DFT results

With GFN1-xTB (tight binding), we obtain for orthorhombic ordered Si₁.₅Ge₀.₅C (#36) (remark: doubtful: it relaxed to a cell whose proportions differ from the given one's by over 8%; without LO-TO splitting) a highest phonon wavenumber at q = 0 (without LO–TO splitting) of 745 cm-1.
Calculations on cubic BaSrHfTiO₆ (#216) (biaxially strained by -2.25% in the (001) plane, cell otherwise fixed) with PBEsol (remark: without LO-TO splitting) yield a highest phonon wavenumber at q = 0 (without LO–TO splitting) of 885 cm-1.